HNMe2 adsorbed on hydroxylated α-Al2O3(0001), with 5.1 terminal OH and 5.1 bridging OH per nm², coverage 0.73 per nm², intact by RPBE-D3//r2SCAN+rVV10 (remark: not checked against measurements; at best metastable, as a reacted form is lower in r2SCAN+rVV10; a bond of the surface opens) -> adsorption energy, negative when adsorption is favourable -1.21 eV
dissociation of adsorbed RhF6 into adsorbed RhF5 and F on CH3-precovered Rh(111) (6.0 CH3 per nm²), slab cell with a surface area of 1.01 nm² by optB88-vdW//rev-vdW-DF2 (remark: the same calculation in rev-vdW-DF2 missed its lab check on clean surfaces' barriers; the search may have missed a lower arrangement of the layer) -> reaction barrier measured from the adsorbed reactant 0.61 eV, transition-state energy relative to that on the clean surface, both referenced to the gas phase -0.55 eV
NH2-, OH- and NH-terminated amorphous Si2N2O (1.7, 3.4 and 3.4 per nm², respectively), F atom (bonded to W; one of 6 alike) of intact adsorbed WF6, surface coverage 0.85 nm⁻² by r2SCAN+rVV10 (remark: one small patch, and a learned potential made the glass; the surface is metastable, as it has a lower form; a bond of the surface opens) -> F–W bond length 1.87 Å, vertical distance above the highest heavy atom of the adsorbate-free surface 1.4 Å
a free-standing (001) film of 6 cation layers cut from antipolar orthorhombic (Pbca) ZrO2, indexed on a 10.1 × 5.3 × 5.1 Å cell, with 5 H2O taken up on each face per 53 Å² cell by PBEsol on r2SCAN+rVV10 geometries (remark: the same calculation in r2SCAN+rVV10 missed its lab check; the bare film is only metastable) -> integral adsorption energy per H2O, starting from the uncovered film (negative for exothermic uptake) -1.423 eV
layered hexagonal AlN co-doped with 8.33 cat% Zn and 8.33 cat% Ti, held flat, in-plane lattice fixed to that of wurtzite (0001) at -2% biaxial strain, one Al40Zn4Ti4N48 special quasirandom structure by DFT-r2SCAN (remark: not checked against measurements) -> energy relative to the wurtzite film 513.2 meV per formula unit
O4SnZn2 (space group P4_122, No. 91), substitutional Ba impurity at the Sn site (BaSn) by DFT-r2SCAN -> μ_Ba in the PAW sphere at defect charge state q = -1 0.06 μB
AlN, pair made of a vacancy on the N sublattice and a substitutional Hf impurity at the Al site (VN–HfAl), charge -2, atom: Al with 3 N at 1.97 to 1.98 Å, 1.8 Å from the defect by PBEsol ΔSCF on r2SCAN geometries (remark: such values missed their lab check, which had only other elements) -> binding-energy shift of the Al 2p photoemission peak from its position in the defect-free material -1.94 eV
bilayer of GaSe-type GaInSe2 (Se-Ga-In-Se from the bottom) on ZrSe2 in AbC CbbC stacking, sites labeled bottom to top, uppercase for anions and lowercase for cations, strained to the same lattice parameter by rev-vdW-DF2 (remark: not checked against measurements) -> potential step (top vacuum minus bottom vacuum) -78.7 mV
β-Si3N4(0001) surface terminated with 6.0 NH2 and 6.0 NH per nm², band of the antisymmetric N-H stretch of weakly hydrogen-bonded NH2 bonded to Si (the lower in wavenumber of 2 such; 2 modes per cell) at the reacting site after the step N-H* + HfI4 → N-HfI3* + HI, 1.5 nm² per periodic cell by r2SCAN+rVV10 (remark: the product may have lower forms) -> ⟨d⟩ of the stretching bonds 1.012 Å, Cartesian IFC between the bonded atoms in the bond direction 41.5 eV/Å², H···N hydrogen-bond length 2.41 Å
an SnS-type monolayer of Si2SSe (Si and S above, Si and Se below), relaxed from a polar start by DFT-r2SCAN (remark: not checked against measurements; the polarization's branch is taken from another method; another form is lower than the polar one) -> in-plane 2D electric polarization 622 pC/m, mean effective charge of a metal cation over its polar off-centre shift 3.9 e
hydroxylated (001) surface of anatase TiO2, bearing 4.7 terminal OH groups per square nanometre, reaction OH* + N2H4 → NHNH2* + H2O (surface group's replacement), in-plane supercell area 1.28 nm² by HSE06-D3(BJ)//r2SCAN+rVV10 (remark: not checked against measurements; a barrierless path may exist) -> activation barrier relative to the adsorbed state 0.73 eV, saddle-point energy relative to the separated reactants -0.09 eV, reverse barrier from the adsorbed products 0.08 eV, overall energy barrier including desorption (largest rise from any state to a later one) 1.16 eV
amorphous indium gallium oxide with an atomic In:Ga ratio of 3:1, O atom (bonded to 4 In; to 3 In without the defect; 2.83 Å from the defect) at an O vacancy (charge 0; the missing O was bonded to 3 In and 1 Ga; nearest metals In at 1.5 Å, In at 2.4 Å, Ga at 2.5 Å, In at 2.6 Å and In at 2.8 Å) by HSE06 on r2SCAN geometries (remark: such values missed their lab check; a learned potential made the glass; it may ionize in a larger cell; includes a lasting rearrangement of the glass) -> ¹⁷O C_Q 2.62 MHz